| Formula | Case | Functional | Remark | Result |
|---|---|---|---|---|
| amorphous In-Ga mixed oxide with a molar In-to-Ga ratio of 1:5 | O atom (bonded to 3 Ga; 3.31 Å from the defect) at interstitial H (charge +1; as a hydroxyl; nearest metals Ga at 2.3 Å, Ga at 2.6 Å, Ga at 2.8 Å, Ga at 2.8 Å and Ga at 2.8 Å) | HSE06 on r2SCAN geometries | such values missed their lab check; a learned potential made the glass | C_Q(¹⁷O) 6.55 MHz |
| amorphous In-Ga-Zn oxide (In:Ga:Zn = 1:3:6) | O atom (bonded to 2 In and 2 Zn; 3.22 Å from the defect) at interstitial H (charge +1; as a hydroxyl; nearest metals Zn at 2.4 Å, Zn at 2.4 Å, Zn at 2.5 Å, Ga at 2.6 Å and Zn at 2.6 Å) | LAK on r2SCAN geometries | such values missed their lab check; a learned potential made the glass | C_Q(¹⁷O) -2.91 MHz |
| amorphous Ga-Zn mixed oxide with a molar Ga-to-Zn ratio of 1:2 | O atom (bonded to 4 Zn; 2.71 Å from the defect) at an O vacancy (charge 0; the missing O was bonded to 4 Zn; nearest metals Zn at 1.4 Å, Zn at 1.4 Å, Zn at 1.7 Å, Zn at 3.1 Å and Zn at 3.4 Å) | HSE06 on r2SCAN geometries | such values missed their lab check; a learned potential made the glass | C_Q(¹⁷O) -2.07 MHz |
| amorphous Ga-Zn mixed oxide with a molar Ga-to-Zn ratio of 2:1 | O atom (bonded to 2 Ga and 2 Zn; 3.15 Å from the defect) at an O vacancy (charge +2; the missing O was bonded to 2 Ga and 1 Zn; nearest metals Zn at 2.2 Å, Ga at 2.9 Å, Ga at 3.4 Å, Ga at 3.4 Å and Zn at 3.4 Å) | r²SCAN | such values missed their lab check; a learned potential made the glass; includes a lasting rearrangement of the glass | C_Q(¹⁷O) 2.76 MHz; electric field gradient asymmetry parameter 0.80 |
| amorphous Ga-Zn oxide (Ga:Zn = 5:1) | O atom (bonded to 3 Ga; 2.62 Å from the defect) (the lower in coupling of 2 such) at interstitial H (charge -1; as H on metal; nearest metals Ga at 1.6 Å, Ga at 2.6 Å, Ga at 2.7 Å, Ga at 2.8 Å and Zn at 2.9 Å) | r²SCAN | such values missed their lab check; a learned potential made the glass; usually not the lowest form at this charge; the sign means little, as η is near 1 | C_Q(¹⁷O) 3.91 MHz; electric field gradient asymmetry parameter 0.91 |
| amorphous In-Ga mixed oxide with a molar In-to-Ga ratio of 1:2 | O atom (bonded to 3 In and 1 Ga; 3.24 Å from the defect) at an O vacancy holding one H (charge +1; as H on metal; the missing O was bonded to 1 In and 2 Ga; nearest metals Ga at 1.7 Å, In at 2.2 Å, Ga at 2.4 Å, In at 3.2 Å and Ga at 3.6 Å) | HSE06 on r2SCAN geometries | such values missed their lab check; a learned potential made the glass | C_Q(¹⁷O) 2.94 MHz |
| amorphous In-Ga mixed oxide with a molar In-to-Ga ratio of 2:1 | O atom (bonded to 3 In and 1 Ga at 2.11 to 2.32 Å), quenched, defect-free, sample ID 7 | HSE06 on r2SCAN geometries | such values missed their lab check; a learned potential made the glass | C_Q(¹⁷O) -2.68 MHz |
| amorphous In-Ga mixed oxide with a molar In-to-Ga ratio of 3:1 | O atom (bonded to 2 In and 1 Ga; 3.99 Å from the defect) at an O vacancy (charge +2; the missing O was bonded to 3 In and 1 Ga; nearest metals In at 2.2 Å, Ga at 2.2 Å, In at 2.3 Å, In at 2.5 Å and In at 3.3 Å) | LAK on r2SCAN geometries | such values missed their lab check; a learned potential made the glass; the structure isn't a minimum in HSE06 | C_Q(¹⁷O) 3.44 MHz |
| amorphous phase of In-Ga-Zn-O with 10:1:1 cation stoichiometry | O atom (bonded to 3 In at 2.03 to 2.17 Å), quenched, defect-free, sample ID 7 | r²SCAN | such values missed their lab check; a learned potential made the glass | C_Q(¹⁷O) 4.09 MHz; electric field gradient asymmetry parameter 0.61 |
| amorphous phase of In-Ga-Zn-O with 3:1:1 cation stoichiometry | O atom (bonded to 4 In; 2.65 Å from the defect) at an O vacancy holding one H (charge -1; as H on metal; the missing O was bonded to 2 In and 2 Zn; nearest metals Zn at 1.7 Å, In at 1.9 Å, Zn at 2.2 Å, In at 2.4 Å and Zn at 3.3 Å) | LAK on r2SCAN geometries | such values missed their lab check; a learned potential made the glass; it may ionize in a larger cell; metals trap two of the electrons, and in HSE06 such forms are almost never as stable as charge +1 | C_Q(¹⁷O) 3.36 MHz |
| InGaZnO4 in a low-density amorphous state at 5.53 g/cm³ | O atom (bonded to 1 In, 1 Ga and 1 Zn; 3.70 Å from the defect) at an O vacancy holding one H (charge -1; as H on metal; the missing O was bonded to 3 In and 1 Zn; nearest metals Zn at 2.1 Å, In at 2.3 Å, In at 2.5 Å, In at 2.5 Å and In at 2.8 Å) | r²SCAN | such values missed their lab check; a learned potential made the glass; it may ionize in a larger cell; metals trap two of the electrons, and in HSE06 such forms are almost never as stable as charge +1 | C_Q(¹⁷O) 5.43 MHz; electric field gradient asymmetry parameter 0.48 |
| amorphous In-Zn oxide (In:Zn = 1:3) | O atom (bonded to 1 In and 3 Zn; 3.73 Å from the defect) at an O vacancy (charge +2; the missing O was bonded to 4 Zn; nearest metals Zn at 1.9 Å, Zn at 2.1 Å, Zn at 2.4 Å, Zn at 2.9 Å and Zn at 2.9 Å) | HSE06 on r2SCAN geometries | such values missed their lab check; a learned potential made the glass; the sign means little, as η is near 1 | C_Q(¹⁷O) 2.69 MHz |
| amorphous In-Ga-Zn oxide (In:Ga:Zn = 3:2:1) | O atom (bonded to 3 In and 1 Ga; 3.41 Å from the defect) at an O vacancy holding two H (charge +2; as one H on metal and a hydroxyl; the missing O was bonded to 1 In, 1 Ga and 1 Zn; nearest metals Zn at 1.9 Å, Ga at 1.9 Å, In at 2.3 Å, Ga at 3.3 Å and In at 3.7 Å) | LAK on r2SCAN geometries | such values missed their lab check; a learned potential made the glass | C_Q(¹⁷O) 2.62 MHz |
| amorphous Ga-Zn oxide (Ga:Zn = 1:5) | O atom (bonded to 2 Ga and 2 Zn; 3.23 Å from the defect) at an O vacancy holding one H (charge -1; as H on metal; the missing O was bonded to 4 Zn; nearest metals Zn at 1.6 Å, Zn at 1.7 Å, Zn at 1.7 Å, Zn at 2.2 Å and Zn at 3.5 Å) | HSE06 on r2SCAN geometries | such values missed their lab check; a learned potential made the glass; metals trap two of the electrons, and in HSE06 such forms are almost never as stable as charge +1 | C_Q(¹⁷O) 2.51 MHz |
| amorphous phase of In-Ga-Zn-O with 2:1:2 cation stoichiometry | O atom (bonded to 2 In and 1 Zn at 1.98 to 2.09 Å), quenched, defect-free, sample ID 7 | HSE06 on r2SCAN geometries | such values missed their lab check; a learned potential made the glass | C_Q(¹⁷O) 4.49 MHz |
| Ga2O3 with an amorphous structure | O atom (bonded to 3 Ga; 3.13 Å from the defect) at an O vacancy with one H 2.5 Å away (charge -1; as H on metal; the missing O was bonded to 3 Ga; the metals nearest to the vacant site are Ga at 1.1 Å, Ga at 1.6 Å, Ga at 2.5 Å, Ga at 3.1 Å and Ga at 3.4 Å) | LAK on r2SCAN geometries | such values missed their lab check; a learned potential made the glass; metals trap two of the electrons | C_Q(¹⁷O) 5.86 MHz |